crystal & space group & case & method & remark & substitution energy [eV] \\
\hline
C15 TaV2 & - & Au-for-vanadium substitution (Au_V), 1/16 substitution & r2SCAN & - & -1.0 \\
Y4O & Pm-3m & Lu-for-Y substitution (LuY) (12-fold site), 1/32 substitution & SG4 & doubtful: it includes the strain energy of another functional's geometry & 0.0 \\